Within r2SCAN+rVV10, the reaction Ge-Se + HCl → Ge-Cl + H-Se of one molecule with one Ge-Se bond in GeSe₂ glass (lowest of all such bonds tested) (remark: this method missed its lab check on reaction energies; a learned potential made the glass) is found to have a reaction energy (from the free gas and the empty glass, negative if favourable) of -0.33 eV. Within HSE06 on r2SCAN+rVV10 geometries, polar orthorhombic (Pca21) HfO2 with Nd on 6.25% of the cation sites and compensating vacancies on 1.56% of the O sites ((111) film at +2% biaxial strain, one quasi-random Hf30Nd2O63 cell, uniform polarization reversal with oxygen crossing the cation planes, through Pbcm) (remark: 4f levels left out) is found to have a computed band gap (at the transition state) of 5.02 eV. An O vacancy with added F (charge +1; 0.3 Å into the amorphous Al2O3 from the interface; nearest its centre are F at 0.0 Å, Al at 1.8 Å and Zn at 2.1 Å) in a stack of amorphous Al2O3 on amorphous InGaZn4O7 was studied in PBEsol on HSE06 geometries (remark: atoms' shifts narrowly missed their lab check; one small model of the interface), where its initial-state O 1s binding-energy shift caused by the defect (one atom 3.4 Å from the defect's centre, the lower in value of 2 sorts there) equals 0.08 eV, its initial-state O 1s binding-energy shift caused by the defect (one atom 3.4 Å from the defect's centre, the higher in value of 2 sorts there) equals 0.18 eV and its initial-state Al 2p binding-energy shift caused by the defect (one atom 3.4 Å from the defect's centre) equals 0.34 eV. Within r2SCAN, Ta_Si at the perfect screw dislocation in SiC (F4̄3m) (Burgers vector 1/2⟨110⟩, line along ⟨110⟩, core structure: glide set, reconstructed with a double period, one defect per 12.3 Å of line) is found to have a distance from Ta to its nearest atom (at the core, charge +1) of 1.96 Å, a Löwdin charge of Ta (at the core, charge +1) of 1.23 e, a distance of its best site from the core's centre (charge +1) of 3.1 Å and an excess Voronoi volume of its best site in the clean core (charge +1) of 2.7 %. Within HSE06, tin-site ruthenium in SnZn₂O₄ (P4₁22) is found to have a zero phonon line (hole capture at charge 0) of 1.72 eV, a relaxation energy (hole capture at charge 0) of 0.70 eV, a mean phonon energy (hole capture at charge 0) of 68 meV, a lower bound on the Huang Rhys factor (hole capture at charge 0) of 10.3, a classical barrier to nonradiative capture (hole capture at charge 0) of 0.37 eV and an emission peak if radiative (hole capture at charge 0) of 1.02 eV. the surface reaction MoO₂F₂_ads → MoO₂F_ads + F_ads on Mo(110) with 10.7 × 10¹⁴ cm⁻² of preadsorbed NH (lateral cell area: 1.12 nm²) was studied in harmonic transition-state theory on r2SCAN+rVV10//rev-vdW-DF2 (remark: the same calculation in rev-vdW-DF2 missed its lab check on clean surfaces' barriers; the layer rearranges into a higher form than its reference, and a lower one may exist; the barrier may be too high, as the path starts above the reactants' lowest state; may be too fast, as any rise to the separated fragments isn't counted), where its log10 of the forward rate constant in s⁻¹ (200 °C) equals 2.7, its log10 of the forward rate constant in s⁻¹ (300 °C) equals 4.5 and its log10 of the forward rate constant in s⁻¹ (400 °C) equals 5.8. Within r2SCAN ΔSCF on HSE06 geometries, a Ge atom (bonded to 2 Ge at 2.46 Å and 1 Si at 2.46 Å; 2.0 Å from the defect's centre; 6.5 Å into the Si0.5Ge0.5 from the interface) at a Ge vacancy (charge -1; spin moment 1 μB; 7.8 Å into the Si0.5Ge0.5 from the interface) in a stack of pseudomorphic Si0.5Ge0.5 on Si(001) (remark: atoms' shifts narrowly missed their lab check; one small model of the interface; the mean of any spin-split line) is found to have a core-level Ge 2p binding-energy shift (relative to the same atom without the defect) of -0.77 eV. Within r2SCAN with HSE06 band edges, interstitial Pd in rhombohedral LaAlO3 (R-3c) (in the growth that favours it most, with chemical potentials relative to the elements of 0 eV for Pd) (remark: a lower state may be missing; not checked against measurements) is found to have a formation energy with Fermi level at valence band top (charge +2) of 1.39 eV, a formation energy with Fermi level at valence band top (charge +1) of 4.20 eV, a formation energy with Fermi level at valence band top (charge 0) of 7.75 eV and a formation energy with Fermi level in mid gap of 6.71 eV. Within B3LYP-D4/C-PCM, the aqueous cleavage of the Si-Si bond of Si(OH)3-Si(SiH3)3 (a cluster model of silicon) by HF (3 further explicit waters, etchant at 1 mol/L, associative path) (remark: this method missed its lab check) is found to have a Gibbs energy rise at 25 °C (between the two points that set ωB97M-V's barrier) of 74.5 kJ/mol. An In atom (bonded to 5 O; 3.00 Å from the defect) at an O vacancy with one H 3.7 Å away (charge -1; as H on metal; the missing O was bonded to 4 In; the metals nearest to the vacant site are Ga at 1.7 Å, In at 1.7 Å, In at 1.8 Å, In at 3.2 Å and Zn at 3.6 Å) in amorphous In-Ga-Zn-O (In:Ga:Zn = 4:1:1) was studied in LAK on r2SCAN geometries (remark: such values missed their lab check, which had only other elements; a learned potential made the glass; it may ionize in a larger cell; metals trap two of the electrons, and in HSE06 such forms are almost never as stable as charge +1; the sign means little, as η is near 1), where its quadrupole coupling C_Q of ¹¹⁵In equals -376 MHz. an unsupported 6-cation-layer ZrO₂ (001) slab cleaved from the antipolar Pbca phase (indexed on a 10.1 × 5.3 × 5.1 Å cell, bare, doped with 1 La for Zr and 1 interstitial H per 53 Å² cell, dopants in the middle layers) was studied in LDA on r2SCAN+rVV10 geometries (remark: not checked against measurements; includes a rearrangement of a face), where its solution energy (taking up hexagonal La2O3 and H2O and giving off monoclinic ZrO2) equals -0.008 eV per La and its magnitude of the change on doping in the vacuum-level step equals 0.44 eV. polar Pca2₁ HfO₂ with cation-site La and anion-site H fractions of 6.25% and 3.12% respectively (zero external stress, random alloy modelled by one Hf₃₀La₂O₆₂H₂ SQS) was studied in HSE06 (remark: not checked against measurements), where its computed band gap (counting any defect levels) equals 5.82 eV.